Simulation summary

| crystal | space group | functional | result |
|---|---|---|---|
| ordered Hf₀.₂₅Zr₀.₇₅Fe | P4/mmm | r2SCAN meta-GGA | reflectivity at 450 nm 50 %; reflectivity at 550 nm 54 %; reflectivity at 633 nm 54 %; reflectivity at 650 nm 55 % |
| Y₄SnSe₂ | Cmcm | r2SCAN+rVV10 | bare plasma frequency ω_pl 2.27 eV; rms Fermi velocity ⟨v_F²⟩^(1/2) 2.89 ×10⁵ m/s; ρ_0λ product 29.9 ×10⁻¹⁶ Ω m²; smallest intraband plasma frequency 1.56 eV; ω_p,max 2.56 eV; ρλ along the most favorable axis 24.2 ×10⁻¹⁶ Ω m² |